Computed values

At the r2SCAN level, the In_La^{0} defect in LaAuIn5 (#123) (28-atom supercell) shows an average DOS within approximately ±0.4 eV of the Fermi level of 0.425 states/eV per atom.
At the HSEsol level, the (11-20) face of tristrontium dibismuthide (Sr3Bi2) (#164) (thickness t = 11.2 Å) shows a conduction band minimum below the vacuum level of 2.93 eV.
At the r2SCAN level, In5GaP2Sb4 (Pmm2) shows a cell parameter a of 4.424 Å, a lattice parameter b of 4.438 Å and a unit-cell parameter c of 18.82 Å.
According to HSE12s, Ga3AsSb2 (#25) has a computed widest band gap in the vicinity of the Fermi level of 0.651 eV and a computed HOMO-LUMO gap of 0.651 eV.
At the r2SCAN level, the Co_Mn defect in L10 manganese aluminum (1 out of 16) (remark: doubtful: the cells may be in different spin or electronic states, so their differences needn't come from the stated change) shows an average DOS within approximately ±0.4 eV of the Fermi level of 0.532 states/eV per atom, a spin polarisation near the Fermi level of -39.35 %, a total spin moment per cell of 39.65 μB and a maximum spin magnetic moment on a single atom of 2.953 μB.
At the r2SCAN+D3(BJ)-ATM level, the (010) face of Ag2AuGaF6 (#12) (thickness t = 8.5 Å) shows an E_vac − E_VBM of 6.78 eV.
According to r2SCAN, the Va_Y^{0} defect (4-fold site) in SrCaY4S8 (#160) (28-atom supercell, elemental reference states) (remark: doubtful: the cells may differ in a second way, such as a distortion that only some of them made, so their differences needn't come from the stated change) has a formation energy E_f of 8.25 eV.
At the PET-OMat-S (machine-learned potential) level, the In_Sr^{0} defect (12-fold site) in Sr9In3O2 (#164) (28-atom supercell, elemental reference states) shows a formation energy E_f of 0.66 eV.
At the LDA level, the Cu_As^{0} defect in Cu3AsSe4 (#31) (32-atom supercell, elemental reference states) (remark: doubtful: it includes the strain energy of another functional's geometry) shows a formation energy E_f of 0.14 eV.
At the r2SCAN level, Sr2Au4ZnGe3 (#115) shows an average DOS within approximately ±0.4 eV of the Fermi level of 0.385 states/eV per atom.
According to HSE06, Hf5Nb3In4 (Cm) (remark: doubtful: the average over energy may be far from the value at the Fermi level itself, and can even change the other way) has an average DOS within approximately ±0.4 eV of the Fermi level of 0.561 states/eV per atom.
According to r2SCAN+rVV10, the (10-10) face of YRhZn (#189) (thickness t = 6.1 Å) has an average DOS within approximately ±0.2 eV of the Fermi level of 0.498 states/eV per atom.
According to r2SCAN, the (100) face of SrMg2PtSi (#107) (thickness t = 6.6 Å) has an E_vac − EF of 3.48 eV.
At the PBEsol level, the In_Bi^{0} defect in InBiO4 (#13) (24-atom supercell) shows a total spin moment per cell of 2 μB and a maximum spin magnetic moment on a single atom of 0.461 μB.
At the PBEsol level, Sn7Si5 (#8) shows a mean bond length at the Si site for 4-fold coordination of 2.586 Å and a mean bond length at the Sn site for 4-fold coordination of 2.678 Å.
At the LDA level, the Au_i^{0} defect in ScAuO3 (#65) (30-atom supercell) shows a total spin moment per cell of 1.074 μB and a maximum spin magnetic moment on a single atom of 0.241 μB.
At the r2SCAN level, the (11-20) face of NiCu2Al (#160) (thickness t = 7.9 Å) shows an average DOS within approximately ±0.2 eV of the Fermi level of 0.484 states/eV per atom.
According to r2SCAN+rVV10, the (100) face of CaRhIrSn2 (#129) (thickness t = 8.8 Å) (remark: doubtful: it includes the strain energy of another functional's geometry) has a surface energy of 1.27 J/m².
According to N12, Na3AsS4 (Pmn21) has an optical absorption threshold at 10 per micron of 3.062 eV, a reflectance R at λ = 589 nm of 13.12 %, an optical constant n at 589 nm of 2.136, an extinction coefficient κ (λ = 589 nm) of 0.000, an optical constant n at 193 nm of 2.266 and an extinction coefficient κ (λ = 193 nm) of 1.919.
According to HSE06, YAgSnTe3 (P21/m) has an E_form of -0.80 eV/atom.
At the PET-OMat-S (machine-learned potential) level, SrPtGa3 (#107) shows an incompressibility of 67 GPa.
According to PBEsol, Co5Ni4Cu3 (Cm) has an average volume per atom of 10.6 A^3/atom.
According to HSE06, the (110) face of RbAgC2 (#123) (thickness t = 9.5 Å) has a conduction band minimum below the vacuum level of 2.00 eV.
According to PBEsol, the Ta_W defect in ZnWN2 (#186) (1 out of 8) has an energy of substitution of -0.94 eV.